Computed values

We ran r²SCAN on Ba1 Cd2 Mg2 Te5 in P4̄m2, tetragonal and found that its net moment is 0.0 μB/atom.